Computed values

Task: estimate the r2SCAN result for B4Co4Hf (P42/n, tetragonal).
Answer: ρλ figure of merit along the worst transport axis 79.7 ×10⁻¹⁶ Ω m²

Task: estimate the r2SCAN result for LaRh2SbSn (P4/nmm, tetragonal).
Answer: ρλ figure of merit along the worst transport axis 48.8 ×10⁻¹⁶ Ω m²